Al2 Co6 Fe3 In1 [Immm]; r²SCAN; formation energy -0.25 eV/atom
Si7 Sn5 [Pmm2]; BEEF-vdW; calculated gap between filled and empty levels 0.000 eV
Ca2 O3 Zn1 [Immm], (100) surface plane, 9.7 Å slab; GGA-PBEsol; electron affinity 2.33 eV
strontium metasilicate [Pna2_1]; LDA; electron effective mass 0.48 m_e
Cl4 Cu2 K1 Li1 [I222]; GGA-PBEsol; lowest optical phonon at the zone centre (negative if imaginary) 40.51 cm⁻¹
Bi1 Mg3 Pt12 [P4/mmm], Ni_Pt center (site 3 of 5), 1 of 24 replaced; r²SCAN; substitution energy 0.44 eV
Ag1 Bi2 O6 Pt1 [R3], N_O center (4-fold site), 1 of 18 replaced; HSE06 (remark: doubtful: it includes the strain energy of another functional's geometry); substitution energy 3.12 eV
LaYAl2 [Fm-3m]; GGA-PBEsol; density of states within about 0.4 eV of the Fermi level 0.459 states/eV per atom
Sc5CoAg4 [P4/mmm], (110) surface, 6.9 Å film; BEEF-vdW (remark: doubtful); spin polarisation near the Fermi level 8.08 %
Ti6NbMoC4 [R3m], Hf substituting for Ti (site 1 of 2), 1 in 12; r²SCAN; lattice constant a 6.113 Å; lattice constant c 14.87 Å; mean distance from the doped site to its 3 nearest neighbours 2.250 Å; change in volume per atom 1.632 %
titanium trisulfide [P2_1/m], Pb_S center (site 3 of 3), 1 of 24 replaced; TM (remark: doubtful: the moment doesn't fit the electron count, so bands are partly filled on this k-mesh); net spin moment of the cell 1.852 μB; largest spin moment on one atom 0.367 μB
Al4 As1 Ga2 N5 [Cm], C_N center (site 2 of 5), 1 of 10 replaced; LDA; density of states within about 0.4 eV of the Fermi level 0.026 states/eV per atom
Al3 In2 N8 Sc3 [P3m1]; GGA-PBEsol; mean electronic relative permittivity 6.149; long-wavelength refractive index (mean over directions) 2.480
Cd1 F7 Tl1 Zr1 [Cmcm], neutral V_F center (site 4 of 4), periodic cell with 40 atoms; GGA-PBEsol; net spin moment of the cell 1 μB
Mo1 P2 Pd1 [P6_3/mmc], neutral V_Pd center, periodic cell with 32 atoms; r²SCAN; mean outward shift of the defect site's first shell of neighbours -0.033 Å; largest shift of a host atom 0.045 Å
Br1 H1 I1 Y1 [R3m]; HSE06+D3; calculated smallest direct gap 4.366 eV